r²SCAN+U run on cubic Rb₃Mn₄F₁₂ (Im-3m) finished: main component Vzz of the EFG tensor at Rb = 0.52 ×10²¹ V/m², asymmetry parameter of the electric field gradient at Rb = 0.00, Rb quadrupolar coupling constant CQ (absolute value) = 1.66 MHz, highest NQR transition frequency for Rb = 0.831 MHz, main component Vzz of the EFG tensor at Mn = 0.50 ×10²¹ V/m², asymmetry parameter of the electric field gradient at Mn = 0.00
r2SCAN run on C15 HoIr₂ finished: 450 nm reflectance = 66 %, 550 nm reflectance = 67 %, 633 nm reflectance = 66 %, 650 nm reflectance = 66 %
HSE06 run on triclinic C₁₂H₁₈Mn₃N₄O₁₈ (P-1) finished: theoretical Eg = 2.54 eV
r2SCAN run on triclinic TbCuW₂O₈ (P-1) finished: mean Tb Bader volume = 13.6 Å³, mean Cu Bader volume = 12.8 Å³, mean W Bader volume = 9.1 Å³, mean O Bader volume = 13.0 Å³
r²SCAN+U run on orthorhombic KMnCl₃ (Pnma) finished: G = 13.1 GPa, tensile modulus = 33.3 GPa, Poisson coefficient = 0.27, mass per unit volume = 2.70 g/cm^3, bulk modulus of elasticity = 24.2 GPa, universal anisotropic index = 0.54; vs measured: KMnCl3 (tetragonal perovskite): density = 2.67 g/cm³ (flotation in toluene)
r²SCAN+rVV10 run on orthorhombic CsGdCdTe₃ (Cmcm) finished: number of electrons in occupied 5p states per Cs atom = 6.0, normalized first moment of the occupied Cs 5p projected density of states about the VBM = -8.44 eV, number of electrons in occupied 5d states per Gd atom = 1.9, number of electrons in occupied 4f states per Gd atom = 7.1, normalized first moment of the occupied Gd 4f projected density of states about the VBM = -5.18 eV, number of electrons in occupied 4d states per Cd atom = 10
r2SCAN run on monoclinic Ca₂Pd₂P (C2/c) finished: formation energy = -0.89 eV atom⁻¹
r2SCAN run on tetragonal Mg₄Zn₃In (P4/mmm) finished: formation energy = -0.06 eV atom⁻¹